| Compound | System | Method | Remark | Result |
|---|---|---|---|---|
| amorphous SiO2 with 4.1 Si-CH3 per nm² | one impact of a neutral 15 eV Ar atom, 0° incidence, aim 0.1 Å from the highest Si atom, line of flight 1.28 Å from H at +1.7 Å and 1.40 Å from C at +0.8 Å relative to the top, T_slab = 0 K | r2SCAN molecular dynamics | the total energy wasn't well conserved; one trajectory, not a mean; a learned potential made the glass | highest single-atom oxygen recoil energy in the target 1.54 eV; highest single-atom silicon recoil energy in the target 1.60 eV; highest single-atom carbon recoil energy in the target 2.32 eV; highest single-atom hydrogen recoil energy in the target 0.44 eV |
| hydroxylated m-HfO2(-111) slab, 2.3 OH nm⁻² terminal and 2.3 OH nm⁻² bridging, after exchanging 3.1 OH per nm² for Cl | one impact of a neutral 50 eV Ar atom, perpendicular incidence, aimed 0.1 Å off the highest Hf atom, path 1.87 Å from O (at the top) and 0.10 Å from Hf (1.0 Å below the top), substrate at 0 K | r2SCAN molecular dynamics | the pseudopotentials make the closest collision's repulsion too high; the total energy wasn't well conserved; one trajectory, not a mean | highest single-atom oxygen recoil energy in the target 4.03 eV; highest single-atom hafnium recoil energy in the target 24.33 eV; highest single-atom hydrogen recoil energy in the target 0.38 eV; highest single-atom chlorine recoil energy in the target 0.62 eV |